Calculated properties

compound & space group & method & bulk modulus B [GPa] \\
\hline
SrAuIn6 & P4/mmm & r2SCAN & 49 \\
LaAuGe & P63mc & r2SCAN & 86 \\
C$_{14}$H$_{18}$CoN$_{12}$O$_{8}$ & P-1 & r2SCAN+rVV10 & 16 \\
Ru$_{2}$MnZr & P4/mmm & r2SCAN & 191 \\
Pt$_{5}$MgP & P4/mmm & r2SCAN & 218 \\
AlRh$_{4}$Ca$_{2}$Si$_{3}$ & P-4m2 & r2SCAN & 138 \\
KPb2Br5 & I4/mcm & r2SCAN+rVV10 & 22 \\
ZnAu$_{7}$ & Fm-3m & r2SCAN & 149 \\
InZr$_{6}$Sc & P4/mmm & r2SCAN & 90 \\
YZr2Co3 & P4/mmm & r2SCAN & 114 \\
Mg8Ga2Sn & C2/m & r2SCAN & 45 \\
MnCoN$_{2}$ & I-42d & r2SCAN & 170 \\
AgLa$_{2}$CsS$_{4}$ & Cmcm & r2SCAN+rVV10 & 49 \\
ZnRhLa$_{3}$ & Fmmm & r2SCAN & 52 \\
La2CoPt3As4 & P-4m2 & r2SCAN & 127 \\
HfCu$_{2}$Te$_{3}$ & C2/m & r2SCAN & 46 \\
CuPd$_{9}$Nb$_{2}$ & P4/mmm & r2SCAN & 196 \\
VInSbO$_{6}$ & C2/c & r2SCAN+U & 173 \\
Ca2BiNiO6 & P21/m & r2SCAN+U & 130 \\
devitrite (Ca$_{3}$Na$_{2}$Si$_{6}$O$_{16}$) & - & r2SCAN & 73 \\
Zr$_{2}$GeSiS$_{2}$ & P-4m2 & r2SCAN & 131 \\
Sn$_{2}$Co$_{2}$La$_{2}$C & C2/m & r2SCAN & 86 \\
HgMgSi$_{2}$P$_{4}$ & I-4 & r2SCAN & 82 \\
Ta2Se9 & P-1 & r2SCAN+rVV10 & 22 \\